Computed values

1. amorphous InGaZnO4 (a-InGaZnO4), In atom (with a share of the trapped electrons; neighbours O at 2.10, 2.14, 2.17 and 2.38 Å; nearest metal In at 2.80 Å; 2.7 Å from the defect) at interstitial H (charge -1; as a hydroxyl; nearest metals Zn at 2.2 Å, Ga at 2.4 Å, Ga at 2.6 Å, In at 2.7 Å and Ga at 3.1 Å): HSE06 on r²SCAN geometries (remark: such values missed their lab check, which had only other elements; a learned potential made the glass; the structure isn't a minimum in HSE06; metals trap two of the electrons, and in HSE06 such forms are almost never as stable as charge +1; includes a lasting rearrangement of the glass) nuclear quadrupole interaction constant C_Q(¹¹⁵In) -280 MHz, quadrupole asymmetry parameter η 0.27